monoclinic K2PdO3 [C2/m]
functional: SevenNet-0 (machine-learned potential)
lowest ω_opt(Γ) (< 0 if imaginary): 20.69 cm^-1

triclinic Al3GaO4 [P1]
functional: hybrid DFT (HSE06)
computed band-gap energy: 3.37 eV

tetragonal InBSb2 [P-4m2], +1% axial strain in the [100] direction
functional: PET-OMat-S (machine-learned potential)
remark: without LO-TO splitting
highest Γ-point phonon frequency: 480 cm^-1

hexagonal HfAu2Al [P6_3/mmc]
functional: DFT (r2SCAN)
DOS within ~0.2 eV of E_F: 0.438 states/eV per atom

tetragonal TaTe4 [P4/mcc], shear strain of +1.12% between the [110] and [001] directions
functional: DFT (LDA)
strain energy: 0.113 meV per atom
tangential stress: 0.108 GPa

tetragonal Nb3Mo2Pd [P4/mmm]
functional: sX-LDA
DOS within ~0.2 eV of E_F: 0.750 states/eV per atom

rhombohedral Ga3B4As7 [R3m]
functional: TASK
computed band-gap energy: 0.78 eV

Ca4MgAg [P4/mmm]
functional: MACE-MPA-0 (machine-learned potential)
single-crystal elastic constant C44: 17.65 GPa
VRH Poisson's ratio: 0.254
longitudinal wave velocity of the polycrystalline aggregate: 4.007 km/s
transverse sound velocity v_t of the polycrystalline aggregate: 2.301 km/s
elastic Debye temperature θ_D: 236.8 K